DFT (r2SCAN) predicts that an O atom (bonded to 3 In and 1 Ga; 3.99 Å from the defect) at interstitial H (charge +1; as a hydroxyl; nearest metals Ga at 2.3 Å, Ga at 2.3 Å, Zn at 2.5 Å, In at 2.9 Å and In at 3.0 Å) in amorphous InGaZnO₄ with a low mass density of 5.53 g cm⁻³ (remark: such values missed their lab check; a learned potential made the glass; includes a lasting rearrangement of the glass) has a quadrupole coupling C_Q of ¹⁷O of -2.13 MHz and a field-gradient asymmetry η of 0.19.